{"compound": "Ca2HfZrSb2", "space_group": "P-4m2", "method": "r2SCAN+rVV10", "magnetic moment [μB per atom]": 0.00}
{"compound": "CsVO2(OH)2", "space_group": "Fdd2", "method": "DD-r2SCANH with spin-orbit coupling", "energy by which the lowest direct gap exceeds the band gap with the DD-r2SCANH functional [eV]": 0.00}